Q: What does DFT (r2SCAN) give for RuS2 (space group Pnnm)?
A: The ΔE_f is -0.7 eV/atom.
Experiment gives RuS2 (Pa-3) a formation enthalpy of -47 kcal/mol (298 K).

Q: What does DFT (r2SCAN) give for Zn3BeS4 (space group Pmn21)?
A: The ΔE_f is -1.0 eV/atom.

Task: estimate the DFT (r2SCAN) result for Cu2GaAlS4 (space group I-4).
Answer: ΔE_f -0.8 eV/atom

Q: What does DFT (r2SCAN) give for CdTe2 (space group Pnnm)?
A: The ΔE_f is -0.3 eV/atom.

Q: What does DFT-LDA give for Ti2Ta (space group I4/mmm)?
A: The ΔE_f is 0.1 eV/atom.

Q: What does DFT (r2SCAN) give for BeGeO3 (space group Aem2)?
A: The ΔE_f is -2.2 eV/atom.

Task: estimate the DFT (r2SCAN) result for Mg3TiVN5 (space group P21).
Answer: ΔE_f -1.3 eV/atom

Task: estimate the DFT (r2SCAN) result for LiInO2 (space group I4_1/amd).
Answer: ΔE_f -1.9 eV/atom

Q: What does PBE0 give for BaSrTiSnO6 (space group F-43m)?
A: The ΔE_f is -2.8 eV/atom.

Q: What does SCAN give for Bi2Sn2O7 (space group I-42d)?
A: The ΔE_f is -1.5 eV/atom.

Task: estimate the DFT (r2SCAN) result for NaCdSb (space group P-43m).
Answer: ΔE_f -0.4 eV/atom

Q: What does DFT (r2SCAN) give for Ac2Sn2O7 (space group Fd-3m)?
A: The ΔE_f is -2.8 eV/atom.